r2SCAN run on AgZnSiTe₃ (space group P2₁/c, No. 14) finished: rigidity modulus = 12 GPa, modulus of elasticity in tension = 32 GPa
r²SCAN+U run on Ba₂SrY₂Cu₂PtO₁₀ (space group C2/m, No. 12) finished: maximum local magnetic moment = 0.64 Bohr magnetons, saturation magnetic polarisation Js = 0.00 T, E(lowest non-FM order) − E(FM) = -3 meV per magnetic atom
r2SCAN run on Co4Be17Al3 (space group P-43m) finished: cell volume per atom = 8.6 A^3/atom
r²SCANh run on Na₃AgAu₂Se₃ (space group Pnma, No. 62) finished: static dielectric constant κ = 8.8
r2SCAN run on Li₃PS₄ (lithium thiophosphate) (space group I-42m, No. 121) finished: net magnetization = 0.00 μ_B/atom
r²SCAN, from the optical spectrum run on CaAu (space group Cmcm, No. 63) finished: free-carrier plasma energy = 4.88 eV
Boltzmann equation in r²SCAN+rVV10 run on CdGa₂GeAs₄ (space group I-4, No. 82) finished: off-diagonal share of the lattice thermal conductivity at 300 K from r2SCAN Boltzmann transport = 0.95 %, average relative linewidth ⟨Γ/ω⟩ at 300 K from the r2SCAN phonon Boltzmann equation = 0.84 %
r2SCAN run on GaB₂ (space group P6/mmm, No. 191) finished: root mean square Fermi velocity = 17.39 10⁵ m/s, plasma energy along the a direction = 10.67 eV, Drude plasma frequency for E ∥ b = 10.67 eV, ωp,c = 12.05 eV
r2SCAN run on NbIr₂B₂ (space group Imm2, No. 44) finished: ΔHf = -0.50 eV per atom
HSE06 run on MgBeMn₂Ga₄Mo₃O₁₆ (space group P3m1, No. 156) finished: calculated smallest direct gap = 2.55 eV, calculated fundamental gap including spin–orbit effects = 2.36 eV, ρ = 5.62 g/cc, ΔE vs. competing phases = 20 meV per atom
r²SCAN+rVV10 run on NF₃ (nitrogen trifluoride) (space group P6₃, No. 173), (10-12) facet finished: E_surf = 0.09 J/m²
r2SCAN run on CaMgZn₂O₄ (space group Cmc2₁, No. 36) (remark: without LO-TO splitting) finished: highest optical phonon frequency at Γ = 551 1/cm